SrAl3Ge in I4mm by DFT (r2SCAN) => real part of the relative permittivity at 633 nm 6.6, imaginary part of the dielectric constant at a wavelength of 633 nm 27